DFT results

Formula  Space group  Case  Theory  e-ph resistivity at 300 K (I ∥ ab) [μΩ·cm]  ρph(300 K) along c [μΩ·cm]  EPC constant λ  Electron mean free path λ (300 K) [nm]
PdTa2  I4/mcm  -  r2SCAN  93.73  43.49  0.782  2.152
TaIrGe  P-6m2  on the lattice of HfIrGe  r2SCAN  43.62  37.76  0.253  8.822
CuCaCN  P4/nmm  -  r2SCAN  35.06  49.12  0.652  3.627
PdNb2  P4/nmm  -  PBEsol  18.59  30.76  0.535  5.580